Calculated properties

formula; system; theory; remark; reaction energy from separated reactants to separated products [eV]
near-interface Ga dangling bond with three N back-bonds at SiO2 on both polar faces of GaN; 0.7 Å into the GaN from interface 1, the Ga face, (0001), of GaN against SiO2, total charge 0, reaction: Ga• + HF → Ga-F + H; HSE06; "one path at one site in one model; an end point may not be fully relaxed; may include a change elsewhere in the stack; not checked against measurements"; 0.66